{"compound": "orthorhombic LiRaPt2Al2", "space_group": "Cmmm, no. 65", "system": "(010) slab", "method": "r²SCAN+rVV10", "electron work function [eV]": 1.98}
{"compound": "Ni7Ga8", "space_group": "Pm-3m", "method": "r²SCAN", "E_form [eV atom⁻¹]": -0.35}
{"compound": "hexagonal LuCuIn", "space_group": "P-62m, no. 189", "method": "r²SCAN", "atomic volume [Å³/atom]": 19.9}
{"compound": "orthorhombic BaNiSn", "space_group": "Pnma, no. 62", "method": "r²SCAN", "net magnetization [Bohr magnetons per atom]": 0.00}
{"compound": "tetragonal HoNi2P2", "space_group": "I4/mmm, no. 139", "system": "(103) slab", "method": "RPBE", "RPBE adsorption energy of H [eV]": 0.31}
{"compound": "trigonal YHf2W3Re3", "space_group": "P-3m1, no. 164", "method": "r²SCAN", "atomic volume [Å³/atom]": 18.1}
{"compound": "orthorhombic rubidium trichlorostannate (RbSnCl3)", "space_group": "Pnma, no. 62", "method": "HSE", "calculated bandgap energy [eV]": 3.97}
{"compound": "junction formed by annealing 30 nm of Ge containing 2×10¹⁹ cm⁻³ Ga over a background doping of 1×10¹⁷ cm⁻³ P for 10000 s at 550 °C", "method": "VASP (LDA)", "active surface doping concentration [10¹⁹ cm⁻³]": 2.00}
{"compound": "NaVO2(OH)2", "space_group": "Fdd2", "system": "gap: HSE06, wavelength: 589, thickness: 500", "method": "r²SCAN with independent particles and HSE06's gap, at long wavelengths", "index of refraction n(λ → ∞) at the independent-particle level": 1.78, "IPA birefringence Δn(0) in the static limit": 0.126}
{"compound": "orthorhombic Ba2ScInO5", "space_group": "Ima2, no. 46", "method": "r²SCAN", "E_form [eV atom⁻¹]": -2.86}
{"compound": "1H-CaAlSi", "system": "(0001) slab", "method": "GGA-PBE", "E_surf [J/m2]": 0.90}
{"compound": "tetragonal Pt2B2O", "space_group": "I4/mmm, no. 139", "system": "(101) slab", "method": "GGA-PBE", "electron work function [eV]": 4.63}
{"compound": "Os(0001) at +1.5% strain, 25 °C, 100 Pa", "method": "Our DFT code (PBE)", "remark": "counted from water less hydrogen", "energy of O* [eV]": -0.17}
{"compound": "orthorhombic BaPdH", "space_group": "Cmcm, no. 63", "method": "r²SCAN", "E_form [eV atom⁻¹]": -0.44}
{"compound": "hexagonal KZnSb", "space_group": "P6_3/mmc, no. 194", "system": "(11-21) slab", "method": "r²SCAN+rVV10", "E_surf [J/m2]": 0.60}
{"compound": "tetragonal Ca5Pt2Bi", "space_group": "I4/mcm, no. 140", "method": "r²SCAN", "net magnetization [Bohr magnetons per atom]": 0.00}